{"formula": "ZnAlCr4S8", "sg": "F-43m", "xc": "r²SCAN", "centroid of the occupied S 3p PDOS (EF = 0) [eV]": -4.73}
{"formula": "monoclinic HfK3Sc2Te6", "sg": "C2/m, No. 12", "xc": "r2SCAN+rVV10", "centroid of the occupied Te 5s PDOS (EF = 0) [eV]": -11.91, "5p orbital population per Te atom (occupied states)": 4.8, "centroid of the occupied Te 5p PDOS (EF = 0) [eV]": -3.52}
{"formula": "SrGaAs", "sg": "Pnma", "xc": "r2SCAN+rVV10", "centroid of the occupied As 4p PDOS (EF = 0) [eV]": -2.69}
{"formula": "monoclinic AgGeSnTe3", "sg": "P2_1/m, No. 11", "xc": "r2SCAN+rVV10", "centroid of the occupied Ge 4s PDOS (EF = 0) [eV]": -7.79, "4p orbital population per Ge atom (occupied states)": 2.3, "5s orbital population per Te atom (occupied states)": 1.8, "centroid of the occupied Te 5s PDOS (EF = 0) [eV]": -11.13, "5p orbital population per Te atom (occupied states)": 4.3, "centroid of the occupied Te 5p PDOS (EF = 0) [eV]": -2.67}
{"formula": "monoclinic C3La2W2", "sg": "P2_1/c, No. 14", "xc": "r²SCAN", "centroid of the occupied C 2p PDOS (EF = 0) [eV]": -3.98}
{"formula": "Y4GeSe3", "sg": "Cmmm", "xc": "r²SCAN", "centroid of the occupied Se 4p PDOS (EF = 0) [eV]": -4.96}
{"formula": "tetragonal Ag2InSe4Te", "sg": "I-4m2, No. 119", "xc": "r²SCAN", "centroid of the occupied Te 5s PDOS (EF = 0) [eV]": -11.67, "5p orbital population per Te atom (occupied states)": 3.4, "4p orbital population per Se atom (occupied states)": 4.6, "centroid of the occupied Se 4p PDOS (EF = 0) [eV]": -3.36}
{"formula": "Ba2MnPuSe5", "sg": "Cmc21", "xc": "r2SCAN+rVV10", "centroid of the occupied Pu 5f PDOS (EF = 0) [eV]": -1.61, "4p orbital population per Se atom (occupied states)": 4.9, "centroid of the occupied Se 4p PDOS (EF = 0) [eV]": -2.30}
{"formula": "orthorhombic AgSe2Sn2Te", "sg": "Cmc2_1, No. 36", "xc": "r2SCAN+rVV10", "centroid of the occupied Te 5s PDOS (EF = 0) [eV]": -11.15, "5p orbital population per Te atom (occupied states)": 4.4, "centroid of the occupied Te 5p PDOS (EF = 0) [eV]": -2.56, "4p orbital population per Se atom (occupied states)": 4.5, "centroid of the occupied Se 4p PDOS (EF = 0) [eV]": -2.91}
{"formula": "trigonal Cl9K3Mn2Tl", "sg": "P-3m1, No. 164", "xc": "r2SCAN+U+rVV10", "centroid of the occupied Mn 3d PDOS (EF = 0) [eV]": -3.32, "3p orbital population per Cl atom (occupied states)": 5.6, "centroid of the occupied Cl 3p PDOS (EF = 0) [eV]": -2.65}
{"formula": "orthorhombic Bi5La2Mg", "sg": "Cmmm, No. 65", "xc": "r2SCAN+rVV10", "centroid of the occupied Bi 6p PDOS (EF = 0) [eV]": -2.61}
{"formula": "cubic CGaSm3", "sg": "Pm-3m, No. 221", "xc": "r²SCAN", "centroid of the occupied C 2p PDOS (EF = 0) [eV]": -1.84}
{"formula": "monoclinic PS2SiY4", "sg": "P2/m, No. 10", "xc": "r²SCAN", "centroid of the occupied S 3p PDOS (EF = 0) [eV]": -4.90}
{"formula": "BaLa2Te3", "sg": "Immm", "xc": "r2SCAN+rVV10", "centroid of the occupied Te 5s PDOS (EF = 0) [eV]": -12.00, "5p orbital population per Te atom (occupied states)": 4.7, "centroid of the occupied Te 5p PDOS (EF = 0) [eV]": -3.76}
{"formula": "monoclinic La5SSe5", "sg": "C2/m, No. 12", "xc": "r2SCAN+rVV10", "centroid of the occupied S 3p PDOS (EF = 0) [eV]": -4.68}
{"formula": "monoclinic LaPdScTe3", "sg": "P2_1/m, No. 11", "xc": "r2SCAN+rVV10", "centroid of the occupied Sc 3d PDOS (EF = 0) [eV]": -2.76, "5s orbital population per Te atom (occupied states)": 1.7, "centroid of the occupied Te 5s PDOS (EF = 0) [eV]": -11.61, "5p orbital population per Te atom (occupied states)": 4.5, "centroid of the occupied Te 5p PDOS (EF = 0) [eV]": -3.27}